Computed values

According to r2SCAN+rVV10//rev-vdW-DF2, bond scission SiH3CH3* → SiH2CH3* + H* on Ru/Si-terminated CsCl-structure RuSi(110) bearing 6.2 coadsorbed CO per nm² (periodic surface cell of 0.97 square nanometres) (remark: the same calculation in rev-vdW-DF2 missed its lab check on clean surfaces' barriers; it may split as it lands) has an activation barrier from the adsorbed reactant of 0.70 eV. At the r2SCAN+rVV10//rev-vdW-DF2 level, the reaction CH3NHCH2* → CH3NHCH* + H* on Co/Si-terminated CoSi2(110) (remark: the same calculation in rev-vdW-DF2 missed its lab check; the barrier may be too low, as DFT didn't follow the whole path) shows an activation barrier from the adsorbed reactant of 1.12 eV.